1. MgRuGe (space group Pnma): r2SCAN meta-GGA Bader volume averaged over Mg sites 6.0 Å³, Bader volume averaged over Ru sites 22.7 Å³, Bader volume averaged over Ge sites 20.1 Å³
2. FrTl$_2$Cl$_3$ (space group I4/mmm): r2SCAN+rVV10 Bader volume averaged over Fr sites 41.5 Å³, Bader volume averaged over Tl sites 34.8 Å³, Bader volume averaged over Cl sites 35.2 Å³
3. FeCo7Rh2 (space group P-1): r2SCAN meta-GGA Bader volume averaged over Fe sites 10.7 Å³, Bader volume averaged over Co sites 11.0 Å³, Bader volume averaged over Rh sites 15.1 Å³
4. RhGeSe (space group P2$_1$): r2SCAN meta-GGA Bader volume averaged over Ge sites 16.4 Å³, Bader volume averaged over Rh sites 16.8 Å³, Bader volume averaged over Se sites 20.4 Å³
5. SrTmAgSe$_3$ (space group P2$_1$/m): r2SCAN+rVV10 Bader volume averaged over Ag sites 19.2 Å³, Bader volume averaged over Sr sites 19.4 Å³, Bader volume averaged over Tm sites 14.9 Å³, Bader volume averaged over Se sites 32.8 Å³
6. C14H28Cu2O20 (space group P-1): r2SCAN+rVV10 Bader volume averaged over Cu sites 10.4 Å³, Bader volume averaged over H sites 2.3 Å³, Bader volume averaged over C sites 8.1 Å³, Bader volume averaged over O sites 16.1 Å³
7. ZnSc6Se3S2 (space group C2/m): r2SCAN meta-GGA Bader volume averaged over Zn sites 27.7 Å³, Bader volume averaged over Sc sites 11.4 Å³, Bader volume averaged over Se sites 28.9 Å³, Bader volume averaged over S sites 25.6 Å³
8. La$_2$PtCu (space group Amm2): r2SCAN meta-GGA Bader volume averaged over La sites 24.0 Å³, Bader volume averaged over Pt sites 30.2 Å³, Bader volume averaged over Cu sites 23.0 Å³
9. La$_{12}$MgCo$_6$ (space group Im$\bar{3}$): r2SCAN meta-GGA Bader volume averaged over La sites 29.6 Å³, Bader volume averaged over Mg sites 38.9 Å³, Bader volume averaged over Co sites 22.6 Å³
10. Kurrol's salt (NaPO3) (space group P21/c): r2SCAN meta-GGA Bader volume averaged over Na sites 8.7 Å³, Bader volume averaged over P sites 2.9 Å³, Bader volume averaged over O sites 17.4 Å³
11. NiMn$_3$O$_8$ (space group R$\bar{3}$m): r2SCAN+U+rVV10 Bader volume averaged over Ni sites 6.8 Å³, Bader volume averaged over Mn sites 6.7 Å³, Bader volume averaged over O sites 12.0 Å³
12. SrPd$_5$ (space group P6/mmm): r2SCAN meta-GGA Bader volume averaged over Sr sites 17.8 Å³, Bader volume averaged over Pd sites 18.7 Å³